First-principles data

At the HISS level, H_i defect in amorphous In-Sn-Zn oxide, cation ratio In:Sn:Zn = 4:1:1 (electron chemical potential at the CBM, ½H2 as the reservoir) (remark: a learned potential made the glass; the activation energy is too high, to judge by measurements on In-Ga-Zn oxides) shows a std. dev. over samples of the combined lowest formation energy and long-range migration barrier, charge +1 of 0.15 eV.